Calculated properties

Task: estimate the detailed balance with unit sticking on r²SCAN+rVV10//rev-vdW-DF2 result for SiCl3F on (010)-oriented NiSi with a mixed Ni/Si terminating layer (crystal axes chosen so that b < a < c) (remark: the same calculation in rev-vdW-DF2 missed its lab check on binding energies).
Answer: log10(k_des/s⁻¹) at 200 °C 12.0, log10(k_des/s⁻¹) at 300 °C 12.6 and log10(k_des/s⁻¹) at 400 °C 13.0

Q: What does rev-vdW-DF2 give for adsorbed SiH2Cl on the silicon-terminated (110) surface of Mo3Si already bearing 3.0 CO per square nanometer (periodic surface cell of 1.35 square nanometres) (remark: this method missed its lab check on clean surfaces)?
A: The E_form (ref. SiH4(g), HCl(g), H2(g)) is -2.00 eV and the shift in adsorption energy vs. the clean surface (positive if weaker) is -0.01 eV.

Task: estimate the optB88-vdW//rev-vdW-DF2 result for the reaction HI* → H* + I* on Si-terminated MnP-type RhSi(011) (axes b < a < c) precovered with 8.8 I per nm² (periodic surface cell of 1.58 square nanometres) (remark: not checked against measurements; the layer rearranges into a higher form than its reference, and a lower one may exist).
Answer: reaction energy with each species adsorbed separately 0.21 eV

Task: estimate the r²SCAN+rVV10 result for a C atom (in C2H6Al; bonded to 3 H and Al, and to Mo of the surface) of the adsorbed product of the step AlHMe2 → AlMe2* + H* on bare Mo(110) slab (θ = 0.89 nm⁻²) (remark: the product may have lower forms).
Answer: shortest C-H bond distance 1.09 angstrom, longest C–H bond length 1.12 angstrom, r(C-Al) 2.09 angstrom, C–Mo(surf) bond length 2.40 angstrom and vertical position with respect to the top non-H surface atom prior to adsorption 2.6 angstrom